Calculated properties

Crystal & System & Functional & Remark & ΔV_vac relative to the unmodified surface, referenced to the bulk-like potential in the slab interior [eV] \\
\hline
fluorine-terminated rutile GeO2(110) slab (5.6 on-top and 5.6 bridge-site F per nm²) that has adsorbed 0.9 HF per nm² & 1.07 nm² slab cell & rev-vdW-DF2//r²SCAN+rVV10 & sensitive to the slab's thickness & 0.21 \\
Br adsorbed on clean GaAs(110), coverage 8.9 nm⁻² & 1.35 nm² slab cell & rev-vdW-DF2//r²SCAN+rVV10 & a rebuilt layer, which a real surface needn't reach; r2SCAN+rVV10 missed its lab check on level shifts & 0.78 \\